{"compound": "δ-NbN", "system": "at 1.5 GPa", "method": "WC", "remark": "doubtful: it includes the strain energy of another functional's geometry", "enthalpy relative to the P63/mmc structure [meV/atom]": -21.57}